We ran r²SCAN+D3(BJ)-ATM on Bi on the Te site (Bi(Te)) (next to 1 Cd and 3 Hg) in cadmium mercury zinc telluride Cd₂HgZnTe₄ (space group R3m, No. 160) (1 in 16) (remark: doubtful: the moment doesn't fit the electron count, so bands are partly filled on this k-mesh) and found that its net spin magnetic moment per cell is 0.556 Bohr magnetons and its maximum local spin moment is 0.130 Bohr magnetons.